{"compound": "InTe", "space_group": "Fm-3m", "method": "r2SCAN, with independent particles", "optical constant k of the film at 193 nm": 1.53, "thin-film refractive index (n) at λ = 193 nm": 1.29}
{"compound": "Fe₂Co₃", "space_group": "I4/mmm", "method": "r2SCAN, with independent particles", "optical constant k of the film at 193 nm": 1.46, "thin-film refractive index (n) at λ = 193 nm": 1.07, "layer thickness d (OD = 3, λ = 193 nm) [nm]": 77}
{"compound": "CuTaO₃", "space_group": "C2/m", "method": "r2SCAN with the gap of HSE06, with independent particles", "optical constant k of the film at 193 nm": 0.71, "thin-film refractive index (n) at λ = 193 nm": 2.60}
{"compound": "Cu4Al7", "space_group": "I4/mmm", "method": "r2SCAN, with independent particles", "optical constant k of the film at 193 nm": 2.09, "thin-film refractive index (n) at λ = 193 nm": 0.64}
{"compound": "Cs4Tl2O", "space_group": "R-3m", "method": "r2SCAN, with independent particles", "optical constant k of the film at 193 nm": 0.76, "thin-film refractive index (n) at λ = 193 nm": 0.89}
{"compound": "LaMg₅Ir₂", "space_group": "Immm", "method": "r2SCAN, with independent particles", "optical constant k of the film at 193 nm": 1.60, "thin-film refractive index (n) at λ = 193 nm": 1.01, "layer thickness d (OD = 3, λ = 193 nm) [nm]": 71}
{"compound": "Sb₄TeS₂", "space_group": "R-3m", "method": "r2SCAN+rVV10, with independent particles", "optical constant k of the film at 193 nm": 1.82, "thin-film refractive index (n) at λ = 193 nm": 1.00}
{"compound": "cubic perovskite BaMoO3", "space_group": "Pm-3m", "method": "r2SCAN, with independent particles", "optical constant k of the film at 193 nm": 0.69, "thin-film refractive index (n) at λ = 193 nm": 2.03, "layer thickness d (OD = 3, λ = 193 nm) [nm]": 151}
{"compound": "TbCrO4", "space_group": "I41/a", "method": "r2SCAN+U with the gap of HSE06, with independent particles", "optical constant k of the film at 193 nm": 0.85, "thin-film refractive index (n) at λ = 193 nm": 2.49}
{"compound": "Al7C3N3", "space_group": "P63mc", "method": "r2SCAN, with independent particles", "optical constant k of the film at 193 nm": 1.42, "thin-film refractive index (n) at λ = 193 nm": 3.01, "layer thickness d (OD = 3, λ = 193 nm) [nm]": 71}
{"compound": "SrThN2", "space_group": "R-3m", "method": "r2SCAN with the gap of HSE06, with independent particles", "optical constant k of the film at 193 nm": 1.33, "thin-film refractive index (n) at λ = 193 nm": 2.40}
{"compound": "La2MgIrO6", "space_group": "P21/c", "method": "r2SCAN with the gap of HSE06, with independent particles", "optical constant k of the film at 193 nm": 0.20, "thin-film refractive index (n) at λ = 193 nm": 2.71}